Simulation summary

At the r2SCAN+rVV10 level, the band of the rock of NH2 bonded to Si (mixed with the Si-N stretch of NH2 bonded to Si; the lower in wavenumber of 2 such; 3 modes per cell) at the reacting site after the step N-H* + MoO2Cl2 → N-MoO2Cl* + HCl on Si(100)-(2×1) with coadsorbed NH2 and H (one pair per dimer, all NH2 along one edge of the dimer row) (simulation cell of 1.2 nm²) (remark: the product may have lower forms) shows a harmonic wavenumber of the lowest mode in the band of 821 cm⁻¹ and a harmonic frequency ω of the band's highest-frequency mode of 834 cm⁻¹.
At the r2SCAN+rVV10 level, the band of the scissor of NH2 bonded to Si (2 modes per cell) at the reacting site before the step N-H* + SiMe2(NMe2)2 → N-SiMe2(NMe2)* + HNMe2 on β-Si3N4(0001) surface terminated with 6.0 NH2 and 6.0 NH per nm² (simulation cell of 1.5 nm²) (remark: such values missed their lab check in r2SCAN+rVV10) shows a harmonic wavenumber of the lowest mode in the band of 1526 cm⁻¹ and a harmonic frequency ω of the band's highest-frequency mode of 1530 cm⁻¹.
At the r2SCAN+rVV10 level, the band of the antisymmetric deformation of CH3 bonded to O (mixed with the umbrella of CH3 bonded to O; 16 modes per cell) on alpha-cristobalite SiO2 (101) surface carrying 4.9 × 10¹⁴ OCH3/cm² (simulation cell of 1.6 nm²) (remark: such values missed their lab check in r2SCAN+rVV10) shows a harmonic wavenumber of the lowest mode in the band of 1482 cm⁻¹, a harmonic frequency ω of the band's highest-frequency mode of 1504 cm⁻¹, a harmonic wavenumber for polarization perpendicular to the surface of 1484 cm⁻¹ and an IR frequency in the harmonic approximation, with the E-field along the surface of 1492 cm⁻¹.
According to r2SCAN+rVV10, the band of the Ge-H stretch of GeH bonded to three Ge (2 modes per cell) at the reacting site after the step GeH4(g) → GeH3* + H* (at two bonded surface atoms (bare Ge and bare Ge)) on Ge(110) slab with H atoms on the remaining surface sites (simulation cell of 1.4 nm²) (remark: the product may have lower forms) has a harmonic wavenumber of the lowest mode in the band of 2039 cm⁻¹ and a harmonic frequency ω of the band's highest-frequency mode of 2044 cm⁻¹.